Calculated properties

crystal & symmetry & theory & result \\
\hline
rhombohedral Pa$_2$H$_2$SeS$_2$ & No. 166 & r2SCAN+rVV10 & DOS at the Fermi level (SOC included) 0.76 per eV per atom \\
tetragonal Ti$_2$Pt$_9$Au & No. 123 & r2SCAN meta-GGA & DOS at the Fermi level (SOC included) 0.68 per eV per atom \\
monoclinic Ba$_2$Hg$_3$Sb$_2$ & No. 12 & r2SCAN+rVV10 & DOS at the Fermi level (SOC included) 0.06 per eV per atom \\
orthorhombic Yb$_2$S$_3$ & No. 62 & r2SCAN meta-GGA & DOS at the Fermi level (SOC included) 0.87 per eV per atom \\
hexagonal HfZrSnC & No. 187 & r2SCAN meta-GGA & DOS at the Fermi level (SOC included) 0.39 per eV per atom \\
monoclinic La$_6$BiAs$_5$ & No. 12 & r2SCAN+rVV10 & DOS at the Fermi level (SOC included) 0.07 per eV per atom \\
tetragonal Hf$_2$PtAl$_2$ & No. 127 & r2SCAN meta-GGA & DOS at the Fermi level (SOC included) 0.29 per eV per atom; SOC-corrected cohesive energy 5.68 eV atom⁻¹ \\
tetragonal Pt$_4$ZnAl$_3$ & No. 139 & r2SCAN meta-GGA & DOS at the Fermi level (SOC included) 0.29 per eV per atom; SOC-corrected cohesive energy 4.99 eV atom⁻¹ \\
Ba2AgAu3Zn4 & P-4m2 & r2SCAN meta-GGA & DOS at the Fermi level (SOC included) 0.41 per eV per atom \\
rhombohedral BaPd$_2$PtIn$_4$ & No. 166 & r2SCAN meta-GGA & DOS at the Fermi level (SOC included) 0.36 per eV per atom \\
Sc6RuSb2 & P-62m & r2SCAN meta-GGA & DOS at the Fermi level (SOC included) 0.79 per eV per atom \\
orthorhombic HfRhZn$_2$ & No. 59 & r2SCAN meta-GGA & DOS at the Fermi level (SOC included) 0.35 per eV per atom; SOC-corrected cohesive energy 4.09 eV atom⁻¹ \\